GGA-PBEsol gives Pb4GeSn3 (Cm) an average nearest-neighbor distance at the 4-coordinate Pb site of 2.912 Å.